Simulation summary

Cd1 Cl4 Zn1, 2D form, biaxial in-plane strain ε = +1% by PBE -> energy relative to the unstrained cell 0.619 meV/atom, mean in-plane stress, positive in tension 0.456 N/m
orthorhombic Ge1 O6 Si2 in C222, #21, uniaxial [100] strain of +2%, laterally clamped by PBE -> energy relative to the unstrained cell 3.245 meV/atom, uniaxial stress, positive in tension 3.676 GPa
rhombohedral Hf3 N4 Nb1 in R-3m, #166, -3% biaxial (0001) strain at constant perpendicular cell length by RPBE -> energy relative to the unstrained cell 40.83 meV/atom, mean in-plane stress, positive in tension -20.22 GPa
orthorhombic titanium monosilicide (TiSi) in Cmmm, #65, +3% biaxial (100) strain at constant perpendicular cell length by PET-OMat-S (machine-learned potential) -> energy relative to the unstrained cell 22.13 meV/atom, mean in-plane stress, positive in tension 7.551 GPa